{"formula": "F2 O1 Sn2", "sg": "C2/m", "xc": "GLLB-SC", "computed smallest direct gap [eV]": 4.151}
{"formula": "AgSbF2Br2", "sg": "P4mm", "case": "+0.5% biaxial strain in the (001) plane", "xc": "DFT-LDA", "remark": "doubtful: it relaxed to a cell whose proportions differ from the given one's by over 8%", "density of states within about 0.2 eV of the Fermi level [states/eV per atom]": 0.094, "energy relative to the unstrained cell [meV/atom]": 0.244, "mean in-plane stress, positive in tension [GPa]": 0.360}
{"formula": "Co1 Mn1", "sg": "P-6m2", "case": "[0001] axis strained uniaxially by +1.5%", "xc": "DFT (PBEsol)", "computed band gap [eV]": 0.00}
{"formula": "Sc2InAlN4", "sg": "Cm", "case": "at 10 GPa", "xc": "PBEsol0", "computed band gap [eV]": 3.12}